Computed values

Compound; Space group; System; Method; Result; measured
orthorhombic CdSnSeBr2; Cmcm, no. 63; gap: HSE06, wavelength: 589, thickness: 500; an independent-particle absorption spectrum (r²SCAN, shifted to HSE06's gap); "theoretical blueshift of the optical absorption onset from the electronic band gap 0.20 eV; real refractive index (589 nm) 2.55; birefringence at 589 nm 0.096"; -
tetragonal CsNi2Te2; I4/mmm, no. 139; -; r²SCAN; theoretical energy gap 0.0 eV; -
tetragonal Cu2BeSnS4; I-42m, no. 121; -; r²SCAN; ΔH_f -0.6 eV per atom; -
BaAl2O(BO3)2; R32; -; PBEsol; ΔH_f -2.9 eV per atom; -
BaSn2P2; R-3m; -; r²SCAN; volume 28 Å³/atom; -
monoclinic Mg2TaN3; C2/m, no. 12; -; r²SCAN; "density 7.23 g/cm3; formation energy with respect to competing phases -205 meV/atom; cohesive energy per atom 5.61 eV per atom"; -
cubic GdHf3H8; Pm-3m, no. 221; -; r²SCAN; "ω_max(Γ) without LO-TO splitting 1319 cm^-1; wavenumber of the softest optical phonon 111 cm^-1; in-phase vibration frequency of H and its periodic replicas 1172 cm^-1"; -
orthorhombic NaNiP3; Cmmm, no. 65; non-spin-polarized; r²SCAN; volume 16 Å³/atom; -
trigonal Rh3CdIn2; P-3m1, no. 164; -; PBEsol; "Allen–Dynes logarithmic average frequency 14.7 meV; λ × mean-squared phonon energy 15 meV²"; -
TiTaS4; P-3m1; -; r²SCAN; volume 20 Å³/atom; -
ZrBr; R-3m; -; r²SCAN+rVV10; magnetization M 0.0 Bohr magnetons per atom; -
trigonal HfTiCF2; P3m1, no. 156; -; r²SCAN+rVV10; "hyperbolic window width ΔE 1.67 eV; chroma 20; perceptual lightness L* 68; a* value 11; b* (yellowness/blueness) 16; lowest principal plasma energy 0.29 eV"; -
trigonal Ba2Tl3Al; P3m1, no. 156; -; r²SCAN; magnetization M 0.0 Bohr magnetons per atom; -
monoclinic Nb2O5; P2/m, no. 10; -; r²SCAN; theoretical energy gap 2.2 eV; Nb2O5 (phase not stated): band gap 3.4 eV (n-type)
RbCuTiTe3; C2221; -; r²SCAN; "density 4.71 g/cm3; cohesive energy per atom 3.50 eV per atom"; -
trigonal LiCrS2; P-3m1, no. 164; -; r²SCAN; ΔH_f -1.3 eV per atom; -